DFT results

Compound, Case, Theory, Remark, Result
OH on O-precovered Mo(110) (15.2 O/nm²), 1.12 nm² cell, rev-vdW-DF2, the surface itself rearranges, net Bader charge on the adsorbate -0.38 e; work function change on adsorption 0.02 eV; highest harmonic wavenumber of the adsorbate 3620 cm-1
"CO adsorbed on Si(100)-(2×1), with one H on each dimer atom", "coverage 0.85 per nm², intact", r²SCAN+rVV10, "at best metastable, as a reacted form is lower in r2SCAN+rVV10", net Bader charge on the adsorbate -0.03 e; vacuum level shift on adsorption 0.01 eV
ClF3 adsorbed on OH-terminated amorphous InGaZnO4 (6.9 OH nm⁻²), "coverage 0.86 per nm², intact", r²SCAN+rVV10, "one small patch, and a learned potential made the glass; the surface is metastable, as it has a lower form; at best metastable, as a reacted form is lower in r2SCAN+rVV10", net Bader charge on the adsorbate -0.27 e; vacuum level shift on adsorption -0.14 eV
CH3N(C)CH2CH2N(CH)CH3 on Al/Co-terminated CoAl(110), -, rev-vdW-DF2, -, net Bader charge on the adsorbate -1.33 e; work function change on adsorption (one adsorbate per 0.91 nm²) -1.54 eV; highest harmonic wavenumber of the adsorbate 3033 cm-1
AlMe2(OiPr) adsorbed on a free monolayer of h-BN, "coverage 0.74 per nm², intact", r²SCAN+rVV10, -, net Bader charge on the adsorbate 0.04 e; vacuum level shift on adsorption -0.28 eV
adsorbed H2O on α-quartz SiO2(0001) carrying 9.7 F per square nanometre, "coverage 0.70 per nm², intact", r²SCAN+rVV10, -, net Bader charge on the adsorbate 0.02 e; vacuum level shift on adsorption -0.42 eV
BH3(ads) on clean Ir(111), "coverage 0.98 per nm², intact", r²SCAN+rVV10, "at best metastable, as a reacted form is lower in r2SCAN+rVV10", net Bader charge on the adsorbate 0.03 e; work function change on adsorption -0.35 eV
SiCl2N(C(CH3)(NCH3))(CH3) adsorbed on Ni/Si-terminated NiSi(010) (axes b < a < c), -, rev-vdW-DF2, -, net Bader charge on the adsorbate -1.38 e; work function change on adsorption (one adsorbate per 1.16 nm²) -0.32 eV; highest harmonic wavenumber of the adsorbate 3040 cm-1
CF2(ads) on clean Cu(111), "coverage 1.14 per nm², intact", r²SCAN+rVV10, -, net Bader charge on the adsorbate -0.39 e; work function change on adsorption 0.09 eV
CH3CHCH adsorbed on Si-terminated PtSi(011) (axes b < a < c), -, rev-vdW-DF2, -, net Bader charge on the adsorbate -0.64 e; work function change on adsorption (one adsorbate per 1.58 nm²) -0.36 eV; highest harmonic wavenumber of the adsorbate 3028 cm-1
HfCp2Cl2 adsorbed on β-Si3N4(0001) with 6.0 NH2 and 6.0 NH per nm², "coverage 0.67 per nm², intact", r²SCAN+rVV10, -, net Bader charge on the adsorbate -0.02 e; vacuum level shift on adsorption 0.57 eV
Al(NMe2)3 adsorbed on bare Rh(111), "coverage 1.01 per nm², intact", r²SCAN+rVV10, -, net Bader charge on the adsorbate 0.53 e; work function change on adsorption -1.90 eV